Computed values

amorphous InGaZnO4 of low density (4.75 g/cm³), Zn atom (bonded to 3 O at 1.86 to 1.87 Å), defect-free, quenched sample 1 by r2SCAN meta-GGA (remark: such values missed their lab check; a learned potential made the glass) => C_Q (e²qQ/h) of ⁶⁷Zn 57.3 MHz, asymmetry parameter η of the electric field gradient tensor 0.10